First-principles data

The (100) surface of θ-Al2O3 (C2/m) (11.6 Å film) was studied in PBE, where its ionization potential equals 6.9 eV.
Within HSE06, a (001) slab of GeSi$_2$N$_4$ (P2$_1$/m, monoclinic) (13.6 Å slab) is found to have an ionization potential of 6.6 eV.
Within PBE0@PBE, the (010) surface of Ta2O5 (Pmmn) (13.1 Å film) is found to have an ionization potential of 7.2 eV.
Within HSE06@PBE, a 2D form of zirconium diiodide (Pmn2$_1$, orthorhombic) (2L) (remark: doubtful: the result may have an error that comes from the set-up or the analysis) is found to have an ionization potential of 4.1 eV.
A (110) slab of rock-salt lead selenide (Fm$\bar{3}$m, cubic) (8.8 Å slab) was studied in r2SCAN+rVV10, where its ionization potential equals 4.8 eV.
A sheet of Bi2BrI2Cl3 was studied in MS2 (remark: doubtful), where its ionization potential equals 7.3 eV.
A (11$\bar{2}$0) slab of wurtzite magnesium selenide (P6$_3$mc, hexagonal) (6.3 Å slab) was studied in r2SCAN, where its ionization potential equals 6.4 eV.
The (001) surface of tetragonal scheelite BiVO4 (I41/a) (5.9 Å film) was studied in PBE, where its ionization potential equals 7.3 eV.
A (11$\bar{2}$0) slab of LiNbO3-type lithium tantalate (7.7 Å slab) was studied in PBE0@PBE, where its ionization potential equals 8.6 eV.
Within LDA, a (001) slab of ordered PbSe$_{0.5}$Te$_{0.5}$ (P$\bar{1}$, triclinic) (7.3 Å slab) is found to have an ionization potential of 4.2 eV.
A (11$\bar{2}$0) slab of In$_2$AlNP$_2$ (P3m1, trigonal) (5.8 Å slab) was studied in LDA, where its ionization potential equals 5.3 eV.
A 2D form of WSTe (R3m, rhombohedral) (thickness 1 layer) was studied in PBE (remark: doubtful), where its ionization potential equals 4.3 eV.
A (010) slab of wolframite-type magnesium tungstate (P2/c, monoclinic) (5.8 Å slab) was studied in PBE, where its ionization potential equals 7.1 eV.
Within LAK, the (11-20) surface of AlBN2 (P3m1) (5.7 Å film) is found to have an ionization potential of 5.3 eV.
A 2D form of ordered W$_{0.5}$Mo$_{0.5}$S$_2$ (Cm, monoclinic) (thickness 1 layer) was studied in MS2, where its ionization potential equals 6.0 eV.
A 2D form of ordered In$_{0.5}$Ga$_{0.5}$Se was studied in LDA (remark: doubtful), where its ionization potential equals 6.2 eV.
The (100) surface of Na3AsSe4 (P-421c) (14.8 Å film) was studied in PBE, where its ionization potential equals 5.5 eV.
A neutral W vacancy in a sheet of WSe2 (36-atom cell) was studied in HSE06 (remark: doubtful: the step to a band edge, which was taken from another method's bands, may not hold here), where its ionization potential equals 5.3 eV.
Within PBE+D3, a (11$\bar{2}$0) slab of ordered In$_{0.2}$Ga$_{0.4}$Al$_{0.4}$Sb (R3m, rhombohedral) (8.9 Å slab) is found to have an ionization potential of 4.6 eV.
A (100) slab of Sr$_2$TiSnO$_6$ (I4/m, tetragonal) (5.6 Å slab) was studied in PBEsol, where its ionization potential equals 5.5 eV.
A (010) slab of In$_2$GaP$_3$ (Imm2, orthorhombic) (6.1 Å slab) was studied in r2SCAN, where its ionization potential equals 5.2 eV.
A 2D form of ordered BiSbSe$_{0.5}$S$_{0.5}$Te$_2$ was studied in HSE06, where its ionization potential equals 5.5 eV.
When SnO (P4/nmm) is measured, the ionisation energy is 4.65 eV (film, p-type, measured in air, photoelectron spectroscopy in air). Within HSE06, a 2D form of tin monoxide (Pmn2$_1$, orthorhombic) (4L) is found to have an ionization potential of 5.5 eV.
Within WC, a (11$\bar{2}$0) slab of ordered Mg$_{0.5}$Zn$_{0.5}$Te (P3m1, trigonal) (8.8 Å slab) is found to have an ionization potential of 5.6 eV.